HSE06 hybrid DFT gives the Hf–H complex (Hf_{Ga}–H_{i}) in β-Ga2O3 (C2/m, #12) (global-minimum configuration found for each charge state) (remark: not checked against measurements) a change in formation energy at a hydrostatic volume change of -1.5% (charge 0) of 204 meV, a change in formation energy at a hydrostatic volume change of +1.5% (charge 0) of -197 meV, a change in formation energy at -2% biaxial strain in the (001) plane (charge 0) of 477 meV, a change in formation energy at +2% biaxial strain in the (001) plane (charge 0) of -454 meV, a change in formation energy at -1% strain under uniaxial stress along [100] (charge 0) of 67 meV and a change in formation energy at +1% strain under uniaxial stress along [100] (charge 0) of -61 meV.
HSE06 hybrid DFT gives Mg on Al's site next to Zn on Al's site in α-Al2O3 (R-3c) (in its lowest form at each charge) (remark: the supercell may bias an open shell's anisotropy; not checked against measurements) a change in formation energy at a hydrostatic volume change of -1.5% (charge -1, Fermi level at the valence band top) of 219 meV, a change in formation energy at a hydrostatic volume change of +1.5% (charge -1, Fermi level at the valence band top) of -221 meV, a change in formation energy at -2% biaxial strain in the (001) plane (charge -1, Fermi level at the valence band top) of 428 meV, a change in formation energy at +2% biaxial strain in the (001) plane (charge -1, Fermi level at the valence band top) of -706 meV, a change in formation energy at -1% strain under uniaxial stress along [100] in the most favourable orientation (charge -1, Fermi level at the valence band top) of 63 meV and a change in formation energy at +1% strain under uniaxial stress along [100] in the most favourable orientation (charge -1, Fermi level at the valence band top) of -140 meV.
HSE06 hybrid DFT gives the Al–Zr complex (Al_{La}–Zr_{La}) in A-La2O3 (global-minimum configuration found for each charge state) (remark: not checked against measurements) a change in formation energy at a hydrostatic volume change of -1.5% (charge +1, Fermi level at the valence band top) of -104 meV, a change in formation energy at a hydrostatic volume change of +1.5% (charge +1, Fermi level at the valence band top) of 73 meV, a change in formation energy at -2% biaxial strain in the (001) plane (charge +1, Fermi level at the valence band top) of -816 meV, a change in formation energy at +2% biaxial strain in the (001) plane (charge +1, Fermi level at the valence band top) of 645 meV, a change in formation energy at -1% strain under uniaxial stress along [100] in the most favourable orientation (charge +1, Fermi level at the valence band top) of -42 meV and a change in formation energy at +1% strain under uniaxial stress along [100] in the most favourable orientation (charge +1, Fermi level at the valence band top) of 58 meV.
HSE06 hybrid DFT predicts that the Ga–Mg complex (Ga_{Si}–Mg_{Si}) in low quartz (SiO2) (global-minimum configuration found for each charge state) (remark: the supercell may bias an open shell's anisotropy; not checked against measurements) has a change in formation energy at a hydrostatic volume change of -1.5% (charge 0) of 25 meV, a change in formation energy at a hydrostatic volume change of +1.5% (charge 0) of -19 meV, a change in formation energy at -2% biaxial strain in the (001) plane (charge 0) of 97 meV, a change in formation energy at +2% biaxial strain in the (001) plane (charge 0) of -74 meV, a change in formation energy at -1% strain under uniaxial stress along [100] in the most favourable orientation (charge 0) of -2 meV and a change in formation energy at +1% strain under uniaxial stress along [100] in the most favourable orientation (charge 0) of -37 meV.
HSE06 hybrid DFT gives the C–P complex (C_{N}–P_{Si}) in Si2N2O (Cmc2_1, #36) (global-minimum configuration found for each charge state) (remark: not checked against measurements) a change in formation energy at a hydrostatic volume change of -1.5% (charge 0) of -12 meV, a change in formation energy at a hydrostatic volume change of +1.5% (charge 0) of 11 meV, a change in formation energy at -2% biaxial strain in the (001) plane (charge 0) of -67 meV, a change in formation energy at +2% biaxial strain in the (001) plane (charge 0) of 59 meV, a change in formation energy at -1% strain under uniaxial stress along [100] (charge 0) of -27 meV and a change in formation energy at +1% strain under uniaxial stress along [100] (charge 0) of 26 meV.